Calculated properties

| Compound | Space group | System | Theory | Remark | Result |
|---|---|---|---|---|---|
| monoclinic zirconium(IV) oxide | #14 | interstitial C (C$_\text{i}$) | DFT (r2SCAN) | - | Bader charge on C for defect charge state q = +4 2.27 e; Bader charge on C for defect charge state q = +2 1.18 e; Bader charge on C for defect charge state q = +1 0.60 e; Bader charge on C for defect charge state q = 0 0.07 e |
| hydroxylated α-cristobalite SiO$_2$(101) (single silanols, 4.9 OH/nm²) | - | band of the symmetric Ru-C stretch of CH bonded to two C and Ru (one mode per cell) at the reacting site after the step O-H* + RuCp2 → O-Ru(C5H5)* + CpH, 1.6 nm² supercell | r2SCAN+rVV10 | such values missed their lab check in r2SCAN+rVV10; the product may have lower forms; less sure, as it couples to atoms that were held | harmonic vibrational frequency 433 cm-1; harmonic wavenumber with deuterium substituted for hydrogen 407 cm-1 |
| isolated neutral Al–Cu atom pair | - | spin treatment: unrestricted, state: lowest found | scalar-relativistic CCSD(T) | unlike r2SCAN's | net unpaired electron count at an internuclear distance of 1.4 Å 0.00 |
| InGaZnO4 | P2/m | Ag on Ga's site, Ga and Zn ordered in rows, charge 0, atom: O with 1 Ag at 1.99 Å and 3 In at 2.23 to 2.26 Å, 2.0 Å from the defect | r2SCAN ΔSCF | such values missed their lab check; less sure, as charge may have moved towards the hole | O 1s binding energy shift with respect to the corresponding site in the pristine bulk 0.15 eV; O 1s core-level binding energy shift relative to the average over O sites in the perfect crystal 0.05 eV; final-state term of the O 1s CLS (referenced to the equivalent site in the defect-free bulk) -0.57 eV |
| uncovered (0001) face of ruthenium | - | surface Ru atom (bonded to H and 9 Ru; level with the adsorbate-free surface's top heavy atom) beside the adsorbed product of the step SiMe3* → SiMe2* + Me* (earlier: SiMe3(NMe2) dissociates at its bond to NMe2), coverage 0.99 × 10¹⁴ cm⁻² | PBEsol ΔSCF on r2SCAN+rVV10 geometries | its lab check passed, but had no case like this; the product may have lower forms | binding energy E$_b$ of the ruthenium 3d5/2 level with respect to the Fermi energy after calibration to one experimental line 279.64 eV; ΔBE(Ru 3d5/2) vs. the substrate peak -0.35 eV |
| hafnium zirconate | #4 | Cu dopant on a Zr site (Cu$_\text{Zr}$), atomically ordered alloy | hybrid DFT (HSE06) | the carriers may be the host's own; a charge may not be stable; a further charge may be stable; this method missed its lab check | highest thermodynamically stable charge state 3 e |
| hcp Ru(11$\bar{2}$0) with a thin melt-quenched TiN overlayer | - | areal atomic density of layer 45 nm⁻², 2 samples averaged, 80 Å² periodic surface cell | LAK + Boltzmann transport | the same calculation in r2SCAN missed its lab check; a learned potential made the layer; so thin a layer can crystallize, which makes the result depend on the cell | diffuse scattering fraction 1 - p (0 for specular scattering) 0.685; Δρ·d per surface, thick-film limit, averaged over current directions 5.26 μΩ cm nm; surface-scattering contribution to the resistivity–thickness product per surface, thick-film limit, current along [0001] 3.02 μΩ cm nm; surface-scattering contribution to the resistivity–thickness product per surface, thick-film limit, current along [1$\bar{1}$00] 7.50 μΩ cm nm |
| bare CoSi2(111), ending in a Si-Co-Si trilayer | - | surface Co atom (bonded to 7 Si, and to Al of the adsorbate; 0.6 Å below the adsorbate-free surface's top heavy atom) beside intact adsorbed AlMe2Cl, coverage 0.91 per nm² | r2SCAN ΔSCF on r2SCAN+rVV10 geometries | its lab check passed, but had no case like this; at best metastable, as a reacted form is lower | ΔBE(Co 2p3/2) vs. the substrate peak 0.01 eV; Co 2p3/2 core-level shift excluding final-state screening, relative to the same line of the substrate 0.08 eV; relaxation contribution to the Co 2p3/2 chemical shift with respect to the substrate peak -0.07 eV |
| Hf single atom on defective free-standing 1H-MoSe$_2$ monolayer with a four-atom vacancy (1 Mo + 3 neighbouring Se) cut from the upper side | - | adsorbed from above | r2SCAN+rVV10 | this method missed its lab check | height above the mid-plane of the sheet -0.13 Å |
| fluorinated m-HfO$_2$ (001) surface, bridging F density 7.6 nm⁻², following replacement of 3.8 O nm⁻² at 2 F per O | - | surface unit cell of 1.05 nm² | r2SCAN+rVV10 | from a provisional projection; the starting surface has a lower form | ⟨ICOHP⟩ of F–Hf bonds, added F bound to 2 Hf -4.44 eV; ICOBI bond index of the F–Hf bonds, averaged over added F with Hf coordination number 2 0.45 |
| H/Si(110) (H-capped everywhere but the reacting site) | - | band of the symmetric Ge-H stretch of GeH3 bonded to Si (one mode per cell) at the reacting site before the step GeH3* → GeH* + H2(g) (at two bonded surface atoms (Si-GeH3 and Si-H)), 1.3 nm² supercell | r2SCAN+rVV10 | - | average interatomic distance in the bonds that stretch 1.532 Å; longitudinal Cartesian force constant between the bonded atoms 15.5 eV/Å² |
| breakup of the free negative ion TeO$_2$(OH)⁻ into TeO(OH) and O⁻ fragments | - | - | ωB97M-V//ωB97X-D3(BJ) | not checked against measurements | ΔE of dissociation at 0 K 5.00 eV |
| CH$_2$CCH$_2$* dissociation to CH$_2$CCH* + H* at the (111) surface of molybdenum | - | - | optB88-vdW//rev-vdW-DF2 | not checked against measurements | surface reaction energy ΔE, each adsorbate in its own cell -0.63 eV |
| F* on Al/Ir-terminated IrAl(110) | - | weakest-bound F at 9.8 atoms/nm² (5/cell), most stable site, others still adsorbed | rev-vdW-DF2 | the layer reconstructs the surface, and other reconstructions may be lower | wavenumber ν̃ of the lowest of three localised fluorine vibrations in a static lattice 91 cm-1; middle of three vibrational eigenfrequencies with only the F atom free to move 195 cm-1; F vibrational frequency (highest of three modes, frozen lattice) 446 cm-1 |
| non-crystalline In–Ga–Zn oxide with [In]:[Ga]:[Zn] = 5:1:6 | - | O atom (bonded to 2 In and 1 Zn; 2.56 Å from the defect) at interstitial H (charge -1; as H on metal; nearest metals In at 2.1 Å, In at 2.2 Å, In at 2.2 Å, In at 2.9 Å and Zn at 2.9 Å) | DFT (r2SCAN) | such values missed their lab check; a learned potential made the glass; usually not the lowest form at this charge | C_Q(¹⁷O) 5.26 MHz; EFG asymmetry parameter η 0.45 |
| amorphous WO3 with 4.1 OH per nm² (a model of tungsten's native oxide) | - | reaction Mo(CO)6 → Mo(CO)5* + CO, 1.46 nm² cell | r2SCAN+rVV10 | not checked against measurements; one patch of a glass that a learned potential made | ΔE$_{rxn}$ (separated reactants → adsorbed products) 0.25 eV; E(separated products) − E(separated reactants) 0.51 eV; gaseous product desorption energy 0.26 eV |
| gas-phase reaction Sr(OtBu)2 → Sr(OtBu) + OtBu | - | - | a collision-limit estimate on ωB97M(2)//PBE0-D3(BJ) | not checked against measurements | log10(k∞,max/s⁻¹) at 200 °C -24.3; log10(k∞,max/s⁻¹) at 300 °C -16.9; log10(k∞,max/s⁻¹) at 400 °C -11.7 |
| α-beryllium monoxide | - | N dopant on an O site (N$_\text{O}$) | DD-RSH-CAM | an unsure finite-size correction; the carriers may be the host's own; a charge may not be stable; the host's gap may be too wide; this method missed its lab check | ε(5+/4+) − E$_v$ 1.16 eV; E$_c$ − ε(5+/4+) 10.52 eV |
| non-crystalline In–Ga–Zn oxide with [In]:[Ga]:[Zn] = 1:4:1 | - | Ga atom (bonded to 4 O; 2.83 Å from the defect) at interstitial H (charge +1; as a hydroxyl; nearest metals Ga at 2.5 Å, Ga at 2.5 Å, Ga at 2.7 Å, Ga at 2.7 Å and Ga at 2.8 Å) | DFT (r2SCAN) | such values missed their lab check; a learned potential made the glass | quadrupole interaction constant C_Q of the ⁷¹Ga nucleus 20.4 MHz; EFG asymmetry parameter η 0.52 |
| a-Si$_3$N$_4$ with 4.3 NH$_2$/nm² and 4.3 NH/nm² | - | HfCl4 adsorbed on a full inhibitor layer of butanoic acid (bound by nPrCOOH + NH2* → C4H7O2* + NH3; 4.3 per nm²), less one molecule per cell,, 1.16 nm² surface unit cell | transition-state theory on rev-vdW-DF2//r2SCAN+rVV10 | not checked against measurements; one patch of a glass that a learned potential made; the slab has a lower form; with estimated vibrations | activation energy for molecular desorption from the Arrhenius equation at 250 °C 1.25 eV; common logarithm of k$_{des}$ in s⁻¹ for the molecularly adsorbed species leaving intact at 150 °C 2.9; common logarithm of k$_{des}$ in s⁻¹ for the molecularly adsorbed species leaving intact at 250 °C 5.8; common logarithm of k$_{des}$ in s⁻¹ for the molecularly adsorbed species leaving intact at 350 °C 7.7 |
| P21/c phase of Hf$_{0.5}$Zr$_{0.5}$O$_2$ | - | film constrained in plane to the (111) net of the polar phase, biaxially strained by -1%, own lowest-energy orientation, alloy modeled by one Hf$_{16}$Zr$_{16}$O$_{64}$ SQS | DFT-LDA | not checked against measurements; the monoclinic phase is strongly distorted | pseudocubic short-axis length 5.012 Å; median of the three pseudocubic lattice parameters 5.127 Å; max(a$_{pc}$, b$_{pc}$, c$_{pc}$) 5.316 Å |
| gaseous ScCl3(AsH3) | - | name: (arsine)trichloroscandium | ωB97M-V//ωB97X-D3(BJ) | - | cation relaxation energy (E$_{relaxed}$ − E$_{neutral}$ geometry) -1.22 eV; change in anion energy upon geometry optimization from the neutral structure -0.71 eV |
| amorphous In-Ga-Zn oxide (In:Ga:Zn = 4:2:3) | - | In atom (bonded to 5 O; 3.81 Å from the defect) at an O vacancy holding one H (charge +1; as H on metal; the missing O was bonded to 3 In and 1 Zn; nearest metals In at 2.1 Å, In at 2.3 Å, Zn at 2.4 Å, In at 2.7 Å and Zn at 3.1 Å) | DFT (r2SCAN) | such values missed their lab check, which had only other elements; a learned potential made the glass | ¹¹⁵In C_Q -177 MHz; EFG asymmetry parameter η 0.88 |
| As dangling bond (backed by one Al, one Ga and one In) with added F near the interface of Al2O3 on As-terminated In0.5Ga0.5As(001) | - | in In$_{0.5}$Ga$_{0.5}$As, 0.8 Å from the lower As-terminated In$_{0.5}$Ga$_{0.5}$As(001)/Al$_2$O$_3$ interface (no. 2) | hybrid DFT (HSE06) | one site in one model; the passivant doesn't stay bonded at the defect; the defect moves or rebonds away from this site; this method missed its lab check | isotropic HFCC (75As) of the atom with the largest spin population, charge state -1 96.6 MHz |